- SiTa (space group I-4m2): r²SCAN+rVV10 density of states N(E) averaged over approximately EF ± 0.2 eV 0.480 states/eV per atom, Fermi velocity averaged over the Fermi surface 6.859 10⁵ m/s
- Mo3NbAs4 (space group No. 6), biaxial ε∥ = -1%, (001) plane: PW91 density of states N(E) averaged over approximately EF ± 0.2 eV 0.582 states/eV per atom
- Ga2Cu4Zr3 (space group No. 189): DFT (PBE) density of states N(E) averaged over approximately EF ± 0.2 eV 0.549 states/eV per atom
- fluorite-type CoSi2 (space group Fm-3m), +3% biaxial strain in the (001) plane: DFT (PBEsol) density of states N(E) averaged over approximately EF ± 0.2 eV 0.360 states/eV per atom, Fermi velocity averaged over the Fermi surface 7.081 10⁵ m/s, E(ε) − E(0) 15.99 meV atom⁻¹, average in-plane stress (σxx + σyy)/2 (tensile > 0) 6.876 GPa
- ordered PdNiGe0.5Si1.5 (space group No. 6): AM05 density of states N(E) averaged over approximately EF ± 0.2 eV 0.302 states/eV per atom
- AgRu3Nb2 (space group No. 166): DFT-LDA density of states N(E) averaged over approximately EF ± 0.2 eV 1.630 states/eV per atom
- NiRuGe2 (space group No. 26): DFT (PBEsol) density of states N(E) averaged over approximately EF ± 0.2 eV 0.298 states/eV per atom
- TaPtS4 (space group P2/m): RPBE density of states N(E) averaged over approximately EF ± 0.2 eV 0.560 states/eV per atom